DFT results

Within r2SCAN, B on Si's site next to a vacancy of C in 4H-SiC (P63mc) (4H polytype, charge 0, Cs symmetry, local vibrational mode: the 2nd highest of 2, mostly of atoms other than the defect's B, in a phonon gap) (remark: its lab check passed, but had no case like this) is found to have a harmonic vibrational frequency shift on substituting ¹⁰B for the defect's ¹¹B of 1.2 cm-1 and an isotopic shift Δω in the harmonic approximation (¹³C relative to ¹²C at a site 1.65 Å from the B of the defect) of -6.8 cm-1.

Within r2SCAN, Mg on Ga's site next to O on P's site in zinc-blende GaP (F-43m) (charge -2, Cs symmetry, local vibrational mode: the 3rd highest of 4, mostly of atoms other than the defect's O and Mg, in a phonon gap) (remark: its lab check passed, but had no case like this; less sure, as it changed much with one k-point) is found to have a change in harmonic vibrational wavenumber when magnesium-26 replaces magnesium-24 in the defect center of -1.0 cm-1.